Calculated properties

crystal  symmetry  case  method  remark  result
CuPbAsO4  P-1  (010) surface, slab thickness = 11.4 Å  DFT-PBEsol  -  ionization energy 5.67 eV
TiTaMo2  Cmcm  -  TM  -  density of states within about 0.2 eV of the Fermi level 1.290 states/eV per atom
KSrBr3  Cmcm  (110) surface, slab thickness = 12.6 Å  DFT (r2SCAN)  -  calculated smallest direct gap 4.578 eV
NbRhNi4  F-43m  neutral vacancy on the Nb sublattice (V_Nb), pure-element reservoirs, 24-atom supercell  DFT-PBEsol  -  defect formation energy 5.38 eV
Ti3Fe4Ga  P4/mmm  (110) surface, 6.2 Å film  MACE-MPA-0 (machine-learned potential)  -  surface energy 2.13 J/m2
TaNb2O6  P42/mnm  (001) surface, slab thickness = 4.4 Å  DFT (r2SCAN)  -  density of states within about 0.2 eV of the Fermi level 0.562 states/eV per atom
SrMg2As2  P-3m1  (11-20) surface, 4.4 Å film  DFT-PBEsol  -  surface energy 0.78 J/m2
Zr3Nb2TaGe4  P2/m  -  LAK  doubtful: it includes the strain energy of another functional's geometry  energy of mixing from Zr5TaGe4 and Nb5TaGe4 in the P4/m structure -13.75 meV/atom
MgHfRh4Zn2  P4/mmm  neutral vacancy on the Zn sublattice (V_Zn) (site 2 of 2), supercell of 32 atoms  rSCAN  -  density of states within about 0.4 eV of the Fermi level 0.437 states/eV per atom
NbAu2  Cmcm  -  hybrid DFT (HSE06)  doubtful: it includes the strain energy of another functional's geometry  energy of formation -0.09 eV/atom
LaZnGa3  -  (100) film, about 9 Å thick, with aluminum in place of the outermost gallium  DFT-PBEsol  doubtful  density of states within about 0.2 eV of the Fermi level 0.495 states/eV per atom
Sr2TiPtO6  I4/m  Bi on the Pt site (Bi_Pt), substituted fraction x = 1/4  vdW-DF2  doubtful: it includes the strain energy of another functional's geometry  substitution energy -0.40 eV
Zn2VO4  Imma  Ga on the Zn site (Ga_Zn) (6-fold site), substituted fraction x = 1/8  r²SCAN+D3(BJ)  -  net spin moment of the cell 5 μB; largest spin moment on one atom 1.062 μB
CrGeO4  I41md  neutral vacancy on the O sublattice (V_O) (next to 2 Cr and 1 Ge), supercell of 36 atoms  hybrid DFT (HSE06)  -  density of states within about 0.4 eV of the Fermi level 0.036 states/eV per atom; spin polarisation near the Fermi level 100 %; net spin moment of the cell 14 μB; largest spin moment on one atom 2.357 μB
SrSc4Ni5  P4/mmm  (110) surface, slab thickness = 9.0 Å  DFT (r2SCAN)  -  calculated band gap 0.00 eV
LiScZrCoCu2Al3  Pm  -  r²SCAN+rVV10  -  density of states within about 0.4 eV of the Fermi level 0.657 states/eV per atom
MgZr3N4  I4/mmm  (100) surface, slab thickness = 9.0 Å  HISS  doubtful: it includes the strain energy of another functional's geometry  surface energy 1.49 J/m2
Rb2VSe5  C2  -  GAM  not the ground state; doubtful: the gap is so narrow that the bands may be crossed or inverted  calculated band gap 0.14 eV
La2Sc2N2O3  Cm  -  MACE-MPA-0+D3(BJ) (machine-learned potential)  -  transverse speed of sound in a polycrystal 2.857 km/s; elastic Debye temperature 383.0 K
La4Sn3  I-43d  -  DFT (r2SCAN)  -  density of states within about 0.4 eV of the Fermi level 0.498 states/eV per atom
ordered La2Br2.5Cl0.5  C2/m  neutral vacancy on the Br sublattice (V_Br) (site 2 of 3), pure-element reservoirs, 30-atom supercell  r²SCAN+SOC  doubtful: it includes the strain energy of another functional's geometry  defect formation energy 4.25 eV
NiMoF6  R-3  neutral Cu interstitial (Cu_i), supercell of 32 atoms  DFT-PBEsol  -  calculated widest gap near the Fermi level 0.456 eV; calculated gap between filled and empty levels 0.000 eV
rocksalt RuH  -  -  DFT (LDA)  -  density of states within about 0.2 eV of the Fermi level 0.570 states/eV per atom; mean Fermi velocity 6.047 10⁵ m/s
ZrNbNiP  P21/m  neutral Ni-on-Zr antisite, 32-atom cell, from the pure elements  MACE-MPA-0 (machine-learned potential)  -  defect formation energy 2.28 eV